When the band of the symmetric Si-O stretch of O bonded to C and Si (mixed with the motion of the slab's own bonds; the lower in wavenumber of 2 such; one mode per cell) at the reacting site after the step O-H* + SiPh(OMe)3 → O-SiPh(OMe)2* + MeOH on (101)-oriented alpha-cristobalite SiO2 with 4.9 Q3 Si-OH surface sites per nm² (lateral cell size 1.6 nm²) is calculated with rev-vdW-DF2 (remark: the product may have lower forms), the mean bond length ⟨r⟩ of the stretching bonds is 1.654 Å.
We ran PBEsol on the band of the antisymmetric Si-H stretch of SiH2 bonded to Cl and Ge (one mode per cell) at the reacting site after the step SiH2Cl2(g) → SiH2Cl* + Cl* (at two bonded surface atoms (bare Ge and bare Ge)) on otherwise H-terminated Si(110) (lateral cell size 1.3 nm²) (remark: the product may have lower forms) and found that its mean bond length ⟨r⟩ of the stretching bonds is 1.494 Å.